Calculated properties

| Compound | Case | Theory | Remark | Result |
|---|---|---|---|---|
| amorphous In-Ga-Zn oxide (In:Ga:Zn = 1:4:1) | O atom (neighbours Ga at 1.87 Å (which has 4 O), Ga at 1.92 Å (4 O), Ga at 2.12 Å (5 O); 3.95 Å from the defect) at an O vacancy (charge +2; the missing O was bonded to 1 In and 2 Ga; nearest metals Ga at 2.4 Å, In at 2.5 Å, Ga at 2.9 Å, Ga at 2.9 Å and Ga at 3.3 Å), 1 eV broadening, energy scale calibrated to ZnO's measured peak | LAK with a full core hole on r2SCAN geometries | such values missed their lab check; a learned potential made the glass | O K-edge XANES onset energy at σ = 0.25 Mb 531.66 eV; E$_{centroid}$ (O K-edge XAS, 528–548 eV) 538.58 eV; O K-edge NEXAFS peak position (1st of 3) 534.9 eV; absorption peak position E$_{peak}$ at the O K edge (peak 2 of 3) 538.0 eV; O K-edge absorption peak energy (3rd of 3 peaks) 541.1 eV |
| a-InGaO (In:Ga = 1:5) | O atom (neighbours Ga at 1.84 Å (which has 4 O), Ga at 1.90 Å (5 O), In at 2.15 Å (5 O)), quenched, defect-free, sample ID 8, 1 eV broadening applied, energy calibrant: measured ZnO peak | LAK with a full core hole on r2SCAN geometries | such values missed their lab check; a learned potential made the glass | O K-edge XANES onset energy at σ = 0.25 Mb 532.04 eV; E$_{centroid}$ (O K-edge XAS, 528–548 eV) 539.08 eV; O K-edge NEXAFS peak position (1st of 4) 534.1 eV; absorption peak position E$_{peak}$ at the O K edge (peak 2 of 4) 536.9 eV; O K-edge absorption peak energy (3rd of 4 peaks) 540.9 eV; O K-edge NEXAFS peak position (4th of 4) 544.4 eV |